Task: estimate the GGA-PBEsol result for InNiCo in P3m1 (biaxial ε_∥ = +3%, (0001) plane).
Answer: strain perpendicular to the (0001) plane -1.645 %